First-principles data

Task: estimate the MS2 result for monoclinic LaO$_{6}$SbSr$_{2}$ [C2/m, #12] (remark: doubtful).
Answer: electron effective mass 0.61 m_e

Q: What does DFT-PBEsol give for Pb3CdS2Se2 [R3m] (remark: doubtful)?
A: The electron effective mass is 0.14 m_e.

Task: estimate the DFT-PBEsol result for rhombohedral Mg$_{2}$O$_{6}$SbY [R$\bar{3}$, #148].
Answer: electron effective mass 0.42 m_e

Task: estimate the DFT (r2SCAN) result for cubic Ag$_{3}$HfNaSe$_{4}$ [P$\bar{4}$3m, #215].
Answer: electron effective mass 0.29 m_e

Q: What does DFT (r2SCAN) give for monoclinic Cu$_{2}$GaInO$_{4}$ [P2/m, #10]?
A: The electron effective mass is 0.49 m_e.

Q: What does r2SCAN+D3(BJ) give for orthorhombic CdCl$_{3}$FRb$_{2}$ [Immm, #71]?
A: The electron effective mass is 0.48 m_e.

Q: What does DFT (r2SCAN) give for tetragonal Bi$_{2}$Li$_{2}$O$_{2}$SSe [P4mm, #99]?
A: The electron effective mass is 0.28 m_e.

Q: What does DFT-PBEsol give for ScTaO4 [Cmmm] (remark: doubtful)?
A: The electron effective mass is 0.86 m_e.